r²SCAN gives rhombohedral ScAlCO (space group R-3m, no. 166) a mass density of 3.58 g/cc, an energy relative to the most stable decomposition products of 15 meV per atom and a cohesive energy E_c of 6.43 eV per atom.
PBE predicts that tetragonal KMo2P2 (space group I4/mmm, no. 139) has a mean atomic volume of 21.3 Å³ per atom.
HSE (25% exact exchange in Si, 33% in Ge) predicts that germanium containing 10^20.1 gallium atoms per cm³ and grown at 650 °C has an E_A − E_V of 0.00983 eV.
r²SCAN predicts that the (111) cubic Au2ZrAl surface (space group Fm-3m, no. 225) has a surface energy of 1.25 J/m^2.
r2SCAN+rVV10 predicts that rhombohedral TlInCl6 (space group R-3, no. 148) has a magnetic moment of 0.00 μB per atom.
r2SCAN+rVV10 gives the (001) tetragonal Hf2N2Te surface (space group I4/mmm, no. 139) a surface energy of 0.75 J/m^2.
r2SCAN+rVV10 predicts that monoclinic PoOBr2 (space group C2/m, no. 12) has a mean atomic volume of 28.2 Å³ per atom.
PBEsol predicts that Si: silicon with 1 B added and 2 Si removed, structure 1751ce has a relative energy (starting structure = 0) of -2.78 eV.
r2SCAN+D4 gives tetragonal Bi2ZnTiO6 (space group I4mm, no. 107) a mean atomic volume of 13.2 Å³ per atom.
r2SCAN+rVV10 predicts that the (001) surface of SrTh4Co3Ni (space group Pmmn) (no spin) has a WF of 2.49 eV.
r2SCAN predicts that GaN doped to 10^18 cm⁻³ with magnesium and grown at 1050 °C with the anion chemical potential a fraction 0 of the way from the anion-poor to the anion-rich limit has an electronic chemical potential μ_e at T = 300 K of 0.180 eV and an E_A − E_V of 0.218 eV.
r2SCAN+D4 gives orthorhombic ZrNF (space group Pmmn, no. 59) a calculated band gap of 2.44 eV.